formula  space group  functional  lowest optical phonon at the zone centre (negative if imaginary) [cm⁻¹]
TiWAlC  P-6m2  PET-OMAD-S (machine-learned potential)  67.03
tantalum molybdenum nitride (TaMo3N4)  P-6m2  MACE-MPA-0 (machine-learned potential)  92.93